Calculated properties

formula & symmetry & case & method & remark & formation energy from the elements [eV atom⁻¹] & experimental value \\
\hline
monoclinic Ti$_{4}$PAsSb$_{2}$ & P2/m & - & PET-OMAD-S (machine-learned potential) & - & -0.78 & - \\
Hf2VSi2 & P4/mbm & - & PBEsol & - & -0.78 & - \\
tetragonal HfPd$_{2}$NiGe$_{2}$ & P$\bar{4}$m2 & - & PBEsol & - & -0.38 & - \\
PbInN & P4/nmm & - & PET-MAD-S 1.6 (machine-learned potential) & doubtful: it includes the strain energy of another functional's geometry & 0.41 & - \\
rhombohedral Zr$_{5}$Ga$_{2}$C$_{3}$ & R$\bar{3}$m & - & PET-MAD-S 1.6 (machine-learned potential) & - & -0.91 & - \\
triclinic Ga$_{5}$NPAs$_{3}$ & P1 & ordered P1 structure with 45% unlike-atom pairs & r2SCAN & - & -0.38 & - \\
rhombohedral Rh$_{3}$In$_{4}$ & R$\bar{3}$m & - & PET-OMat-S (machine-learned potential) & - & -0.38 & - \\
monoclinic ordered HgS$_{0.6}$Se$_{0.4}$ & Cm & - & rSCAN & doubtful: it includes the strain energy of another functional's geometry & -0.22 & - \\
orthorhombic La$_{2}$TiGeO$_{7}$ & Cmc2$_{1}$ & - & PBEsol & - & -3.05 & - \\
cubic MnPt$_{15}$ & Pm$\bar{3}$m & - & LAK & doubtful: it includes the strain energy of another functional's geometry & -0.02 & - \\
hexagonal FeTe & P6$_{3}$/mmc & - & PET-OMat-S (machine-learned potential) & - & 0.08 & - \\
hexagonal InGaSe$_{3}$ & P6$_{3}$/mmc & - & r2SCAN+D3(BJ) & doubtful: it includes the strain energy of another functional's geometry & -0.52 & - \\
rhombohedral NaLuTe$_{2}$ & R$\bar{3}$m & - & r2SCAN & - & -1.51 & - \\
NbS2 & Pa-3 & - & LDA & - & -0.79 & NbS2 (phase not stated): formation enthalpy -356 kJ/mol (298.15 K) \\
tetragonal Nb$_{2}$WGe$_{2}$ & P4/mbm & - & PBEsol & - & -0.28 & - \\
cubic ZnPd$_{2}$In & Fm$\bar{3}$m & - & RPA@r2SCAN & doubtful: it includes the strain energy of another functional's geometry & -0.61 & - \\
trigonal Ba$_{2}$SrSb$_{2}$ & P$\bar{3}$m1 & - & PET-OMat-S (machine-learned potential) & - & -0.99 & - \\
tetragonal MnFe$_{3}$Te$_{4}$ & P$\bar{4}$2m & - & PBEsol & - & 0.09 & - \\
Cu2HgO3 & C2/m & - & optB88-vdW & doubtful: it includes the strain energy of another functional's geometry & -0.56 & - \\
monoclinic C$_{10}$H$_{8}$I$_{2}$N$_{2}$Ni & C2/c & - & rVV10 & - & -0.14 & - \\
LiCdInTe2Se & P1 & P1 order with 56% unlike pairs & PET-OMAD-S (machine-learned potential) & - & -0.58 & - \\
tetragonal Ta$_{2}$In & I4/mmm & - & HSE06 & - & 0.05 & - \\
Ba2Cu2STeF2 & P4mm & - & PET-MAD-S 1.6 (machine-learned potential) & - & -2.23 & - \\
cubic V$_{3}$Fe & Pm$\bar{3}$n & - & RPA@r2SCAN & - & -0.14 & - \\